DFT results

We ran DFT-r2SCAN on BaCa3Ge2 (Pmc21) and found that its EFG V_zz (Ba) is 7.28 ×10²¹ V/m², its quadrupole asymmetry parameter for barium is 0.43, its abs(C_Q) for Ba is 41.6 MHz and its highest nuclear quadrupole resonance frequency of barium is 21.4 MHz.